r2SCAN predicts that LaIO₅ in C2/c has an electron density of states mass of 0.59 m_e, an effective density of conduction states at 300 K of 1.1e+19 per cm³, a distance to the next conduction band of 1.76 eV, a hole mass of 3.6 m_e, a hole density of states mass of 3.7 m_e and an effective density of valence states at 300 K of 1.8e+20 per cm³.
r2SCAN gives the titanium oxide TiO₂ in Pnma an electron density of states mass of 4.0 m_e, an effective density of conduction states at 300 K of 2e+20 per cm³, a distance to the next conduction band of 0.00 eV, a hole mass of 3.3 m_e, a hole density of states mass of 6.2 m_e and an effective density of valence states at 300 K of 3.9e+20 per cm³. As measured, TiO2 (anatase, I41/amd) has a hole mass of 0.8 m_e.
r2SCAN gives Tl2VTe3O12 in R-3m an electron density of states mass of 2.7 m_e, an effective density of conduction states at 300 K of 1.1e+20 per cm³, a distance to the next conduction band of its spin of 0.15 eV, a hole mass of 24 m_e, a hole density of states mass of 17 m_e and an effective density of valence states at 300 K of 1.8e+21 per cm³.
r²SCAN+rVV10 gives CsTaVS5 in P-1 an electron density of states mass of 3.8 m_e, an effective density of conduction states at 300 K of 1.9e+20 per cm³, a distance to the next conduction band of its spin of 0.00 eV, a hole mass of 13 m_e, a hole density of states mass of 9.7 m_e and an effective density of valence states at 300 K of 7.6e+20 per cm³.
r²SCAN+rVV10 predicts that C₁₇H₁₃NO in P1̄ has an electron density of states mass of 4.9 m_e, an effective density of conduction states at 300 K of 2.7e+20 per cm³, a distance to the next conduction band of 0.30 eV, a hole mass of 8.3 m_e, a hole density of states mass of 8.7 m_e and an effective density of valence states at 300 K of 6.4e+20 per cm³.
r²SCAN+rVV10 gives C₁₃H₁₄OS in P1̄ an electron density of states mass of 2.4 m_e, an effective density of conduction states at 300 K of 9.1e+19 per cm³, a distance to the next conduction band of 0.33 eV, a hole mass of 13 m_e, a hole density of states mass of 11 m_e and an effective density of valence states at 300 K of 9.7e+20 per cm³.
r²SCAN+rVV10 gives C₂₈H₂₈MnN₆O₁₂ in P1̄ an electron density of states mass of 5.5 m_e, an effective density of conduction states at 300 K of 3.2e+20 per cm³, a distance to the next conduction band of its spin of 0.02 eV, a distance to the conduction bottom of the other spin of 0.05 eV, a hole density of states mass of 13 m_e and an effective density of valence states at 300 K of 1.2e+21 per cm³.
r2SCAN predicts that Sr₆Al₇O₁₆F in I4̄2d has an electron density of states mass of 0.54 m_e, an effective density of conduction states at 300 K of 1e+19 per cm³, a distance to the next conduction band of 1.06 eV, a hole mass of 28 m_e, a hole density of states mass of 18 m_e and an effective density of valence states at 300 K of 1.9e+21 per cm³.
r²SCAN+rVV10 predicts that C6H4N2O7U in P212121 has an electron density of states mass of 36 m_e, an effective density of conduction states at 300 K of 5.4e+21 per cm³, a distance to the next conduction band of 0.00 eV, a hole mass of 11 m_e, a hole density of states mass of 12 m_e and an effective density of valence states at 300 K of 1e+21 per cm³.
r2SCAN predicts that the mercury gallium protactinium oxide HgGaPaO₅ in C2/c has an electron density of states mass of 0.94 m_e, an effective density of conduction states at 300 K of 2.3e+19 per cm³, a distance to the next conduction band of 0.68 eV, a hole mass of 2.3 m_e, a hole density of states mass of 9.3 m_e and an effective density of valence states at 300 K of 7.1e+20 per cm³.
r²SCAN+U predicts that Ba(VO)2(AsO4)2 in Cc has an electron density of states mass of 6.3 m_e, an effective density of conduction states at 300 K of 4e+20 per cm³, a distance to the next conduction band of its spin of 0.00 eV, a hole density of states mass of 20 m_e, an effective density of valence states at 300 K of 2.3e+21 per cm³ and a distance to the next valence band of its spin of 0.05 eV.
r²SCAN+rVV10 gives CsGeTaS₅ in P1̄ an electron density of states mass of 1.7 m_e, an effective density of conduction states at 300 K of 5.3e+19 per cm³, a distance to the next conduction band of 0.83 eV, a hole mass of 1.9 m_e, a hole density of states mass of 3.6 m_e and an effective density of valence states at 300 K of 1.7e+20 per cm³.